First-principles data

Formula, Symmetry, System, Theory, Remark, Result
reactant complex of the gas-phase ligand exchange Pt(CH3)3Cp + AlCl3 → Pt(CH3)2CpCl + Al(CH3)Cl2, -, in the singlet electronic state, ωB97X-D3(BJ), -, ΔS with respect to the free reactants at 298 K and 1 bar -196.7 J/(mol K); platinum–chlorine interatomic distance for the additional bond joining the reactants 2.60 Å; Mayer bond order of the additional Pt–Cl bond between the two reactants 0.26; carbon–aluminum interatomic distance for the additional bond joining the reactants 2.00 Å; Mayer bond order of the additional C–Al bond between the two reactants 0.79; overall charge on the first reactant's atoms by Hirshfeld (stockholder) partitioning 0.17 e
rutile (titanium dioxide), -, "Al on the Ti site paired with Ga on the Ti site, q = -2", DFT-r2SCAN, -, "2-atom average of the O net atomic charge (Bader) at 1.3 Å from the defect center -1.29 e; 2-atom average of the O net atomic charge (Bader) at 2.4 Å from the defect center -1.25 e; 2-atom average of the O net atomic charge (Bader) at 2.5 Å from the defect center -1.18 e; 2-atom average of the Ti net atomic charge (Bader) at 3.1 Å from the defect center 2.33 e; mean Bader charge on the 2 O atoms in the lower-valued of 2 groups at 3.2 Å from the defect centre -1.28 e; q_Bader(O) at 3.2 Å from the defect centre (mean of 2 atoms, higher-valued of 2 distinct sets there) -1.19 e"
monoclinic hafnium oxide, -, "W on the Hf site paired with Zr on the Hf site, charge +1, spin 1/2, about C1 symmetry, nucleus: O with 1 W at 2.09 Å and 3 Hf at 2.19 to 2.31 Å, 2.09 Å from the atom with the most spin", DD-PBE0 on HSE06 geometries, -, Fermi contact hyperfine coupling a_iso of ¹⁷O 0.24 MHz; uniaxial hyperfine constant b of the oxygen-17 nucleus (A∥ = a + 2b) -5.75 MHz; ¹⁷O quadrupole coupling constant -2.73 MHz; atomic spin population (Voronoi partitioning) 0.041 electrons
"SiHCl3* dissociation to SiCl3* + H* on the Co/Si termination of CoSi(100), Cp-precovered at 1.9 nm⁻²", -, slab area 1.56 × 10⁻¹⁴ cm² per cell, optB88-vdW//rev-vdW-DF2, the same calculation in rev-vdW-DF2 missed its lab check on clean surfaces' barriers; any barrier to entering the layer is left out, transition-state energy relative to the gas-phase reactant -0.25 eV
amorphous In-Zn oxide (In:Zn = 2:1), -, "In atom (bonded to 5 O; 2.59 Å from the defect) at interstitial H (charge +1; as a hydroxyl; nearest metals Zn at 2.3 Å, In at 2.6 Å, In at 2.7 Å, In at 2.7 Å and In at 2.8 Å)", DFT-r2SCAN, "not checked against measurements; a learned potential made the glass; the structure isn't a minimum in HSE06; without the cell's charged background, about 0.2 eV higher per unit of positive charge; with the core hole its sign may differ", "initial-state contribution to the In 1s binding energy shift from the average over In atoms in the defect-free film 0.22 eV; ΔEB(In 1s, initial state) with respect to the same site in the defect-free cell 0.30 eV"
gaseous HfCp2(NH2), -, name: amidobis(cyclopentadienyl)hafnium, binary-encounter-Bethe (BEB) theory on G0W0 levels//ωB97X-D3(BJ), not checked against measurements, total electron-impact ionization cross section at the peak 33.6 Å²; energy of the electron-impact ionisation cross-section maximum 68 eV
(0001)-oriented wurtzite Zn0.67Mg0.33O between short-circuited tantalum-terminated TaC(111) electrodes, -, "8 cation layers thick, ordered alloy with zigzag minority-cation chains, rock-salt TaC strained to match the film, single domain", PBEsol with a finer k-mesh on r2SCAN+rVV10 geometries, "the same calculation in r2SCAN+rVV10 missed its lab check; an interface reacted; a band edge is near the Fermi level in r2SCAN+rVV10, so carriers may spill into the film; includes any change in the interface's bonding", Φn(P away from electrode) − Φn(P toward electrode) 0.25 eV
bare W(110) slab, -, "surface W atom (bonded to H and 10 W, and to C of the adsorbate; level with the adsorbate-free surface's top heavy atom; one of 2 alike) beside the adsorbed product of the step NMe2* → NMe* + CH3* (earlier: NMe2 is adsorbed alone), adsorbed at an areal density of 0.88/nm²", r2SCAN+rVV10, the product may have lower forms, tungsten–hydrogen bond length 2.19 Å; shortest W–W bond length 2.70 Å; longest W-W bond distance 3.16 Å; tungsten–carbon bond distance to the adsorbate 2.44 Å
intermediate in the aqueous cleavage of the Si-H bond of Si(GeH3)3-H (a cluster model of SiGe) by F⁻ with NH4⁺, -, "3 further explicit waters, etchant at 1 mol/L, its parts already together, associative path; at this point: adduct", B3LYP-D4/C-PCM, -, distance between the central Si and the leaving H 1.490 Å; Si–F distance to the incoming group 1.858 Å; angle of the new bond relative to the bond to the leaving group 88 deg
F/a-Al2O3 at 7.2 F atoms nm⁻², -, "Cl atom (bonded to Ta, and to Al of the surface; Cl-Ta 2.62 Å, Cl-surface Al 2.19 Å) of intact adsorbed TaCl5, adsorbed at an areal density of 0.90/nm²", HSE06 ΔSCF on r2SCAN+rVV10 geometries, "not checked against measurements; one small patch, and a learned potential made the glass; the surface is metastable, as it has a lower form; a bond of the surface opens", Cl 2p3/2 core-level shift vs. the mean of the 5 Cl atoms bonded to Ta in gas-phase TaCl5 0.10 eV
wurtzite gallium nitride, "P63mc, no. 186", "Ge on the Ga site paired with interstitial F, charge +1, spin 1/2, about C1 symmetry, nucleus: Ga with 4 N at 1.94 to 1.96 Å, 1.95 Å from the atom with the most spin", DD-PBE0 on HSE06 geometries, this charge is never the stable one; the isotropic part lacks core polarization, ⁶⁹Ga isotropic hyperfine coupling -67.7 MHz; axial hyperfine coupling constant b of ⁶⁹Ga (with A∥ = a + 2b) -1.62 MHz
gaseous IrF2Cl2, -, name: dichlorodifluoroiridium, G0W0@ωB97X-D3(BJ)//ωB97X-D3(BJ), not checked against measurements, "electron binding energy of occupied level 7, numbered downward from the highest with degenerate levels taken together 12.6 eV; electron binding energy of occupied level 8, numbered downward from the highest with degenerate levels taken together 13.0 eV; electron binding energy of occupied level 9, numbered downward from the highest with degenerate levels taken together 13.1 eV; electron binding energy of occupied level 10, numbered downward from the highest with degenerate levels taken together 13.3 eV; electron binding energy of occupied level 11, numbered downward from the highest with degenerate levels taken together 13.4 eV; electron binding energy of occupied level 12, numbered downward from the highest with degenerate levels taken together 14.8 eV"